DFT results

Formula, Space group, System, Functional, Remark, Heat of formation [eV/atom], experiment
MnAu2Sn6, Immm, -, DFT-PBEsol, -, -0.1, -
VNiGe, P21/m, -, DFT (LDA), doubtful: it includes the strain energy of another functional's geometry, -0.3, -
rhombohedral Zr₅O₈, R-3m, -, MACE-MPA-0 (machine-learned potential), -, -3.0, -
monoclinic SrTeF₆, C2/m, -, DFT-r2SCAN, -, -2.9, -
stishovite (SiO2), P42/mnm, -, DFT (LDA), -, -3.1, "formation enthalpy = -3.0207 eV/atom (stishovite, 298 K)"
orthorhombic In₄AlGaAs₂Sb₄, C222, -, DFT-PBEsol, -, 0.0, -
orthorhombic SnSi₃CGe₃, Amm2, -, BEEF-vdW, doubtful: it includes the strain energy of another functional's geometry, 0.5, -
Mo3S2Se3Te, Cm, -, rVV10, -, -0.6, -
monoclinic V₇Mo₂, C2/m, -, DFT-HSE06, doubtful: it includes the strain energy of another functional's geometry, -0.1, -
orthorhombic CdHgSnSiP₄, Ama2, -, DFT-r2SCAN, -, -0.1, -
monoclinic Ca₂AlNbO₆, P2₁/c, -, DFT-PBEsol, -, -3.1, -
monoclinic NbSn₂S₄Se₂, C2/m, "atomically thin sheet, 1-layer", DFT-r2SCAN, doubtful: it includes the strain energy of another functional's geometry, -0.6, -
BaSrPbV2O8, R3m, -, DFT-PBEsol, -, -2.6, -
monoclinic WMo₂Al₈, C2/m, -, DFT-r2SCAN, -, -0.3, -
TiCoSi4, R-3m, -, DFT-PBEsol, -, -0.5, -
monoclinic Rb₄AuBr₂Cl, P2/m, -, DFT (LDA), -, -1.6, -
VCrMoMn3, I4/mmm, -, DFT-r2SCAN, doubtful, 0.2, -
tetragonal Mg₂AgInS₄, I-42m, -, DFT-HSE06, doubtful: it includes the strain energy of another functional's geometry, -1.1, -
cubic Rb₃ScF₆ (rubidium hexafluoroscandate), Fm-3m, -, MS0, -, -3.3, -
orthorhombic Lu₆AsS₄, Cmcm, -, SOGGA, doubtful: it includes the strain energy of another functional's geometry, -1.7, -
hexagonal V₄AuSiC₂, P-6m2, -, vdW-DF-C09, doubtful: it includes the strain energy of another functional's geometry, -0.5, -
Cd2STe, I-42d, -, DFT-HSE06, -, -0.6, -
hexagonal Ti₆SnSb₂, P-62m, -, r2SCAN+SOC, doubtful: it includes the strain energy of another functional's geometry, -0.4, -
Hf4Pd2AgAu5, I4mm, -, optPBE-vdW, -, -0.6, -
orthorhombic BaCuAuP₄, Fdd2, -, MACE-MPA-0 (machine-learned potential), -, -0.4, -
orthorhombic Ni₈ZnSi₂, Immm, -, DFT-r2SCAN, -, -0.3, -
monoclinic Ag₅Te₂Se, C2/c, -, PET-MAD-S 1.6 (machine-learned potential), -, 0.0, -
V3Nb2Cr2, C2/m, -, DFT (LDA), doubtful: it includes the strain energy of another functional's geometry, 0.1, -
InAl2Ga3PAs5, Cm, -, DFT-PBEsol, -, -0.3, -
triclinic ordered ReS₀.₅Se₁.₅, P-1, "atomically thin sheet, 1-layer", PET-MAD-S 1.6+D3(BJ) (machine-learned potential), -, -0.5, -
monoclinic Sr₂Ni₂Sn₂N, C2/m, -, DFT-PBEsol, -, -0.6, -
tetragonal Ac₄Ag₄O₄SeS₃, I4mm, -, DFT-PBEsol, -, -2.0, -